Task: estimate the r²SCAN+rVV10 result for Tl4Os3TaO12 (space group #5).
Answer: cell volume per atom 14.2 Å³ per atom

Task: estimate the r²SCAN+rVV10 result for rock-salt MgS (space group Fm-3m).
Answer: ΔE_f -1.70 eV/atom
Experiment gives it a formation enthalpy of -346 kJ/mol (298.15 K).

Q: What does r2SCAN meta-GGA give for Zr2Ge3 (space group #20)?
A: The cell volume per atom is 18.7 Å³ per atom.

Task: estimate the r2SCAN meta-GGA result for the (111) facet of Zr3O (space group #65).
Answer: work function Φ 3.48 eV

Q: What does r2SCAN meta-GGA give for Mn7OsIr2Ga2 (space group #115)?
A: The r2SCAN saturation magnetization μ_0M_s is 0.23 T, the magnetocrystalline anisotropy field from self-consistent r2SCAN calculations is 115.8 T, the upper bound on (BH)_max from self-consistent r2SCAN is 11 kJ/m³ and the self-consistent r2SCAN magnetic hardness parameter is 15.79.

Q: What does HSE06+D3 give for NdTiTe3 (space group #63) (remark: 4f moments left out; the magnetic order is undecided)?
A: The largest site-resolved magnetic moment is 0.86 μB and the spontaneous magnetization is 0.00 T.

Q: What does r2SCAN meta-GGA give for WBO4 (space group #141)?
A: The ΔE_f is -2.27 eV/atom.

Q: What does r2SCAN meta-GGA give for In3C (space group R-3m)?
A: The ΔE_f is 0.27 eV/atom.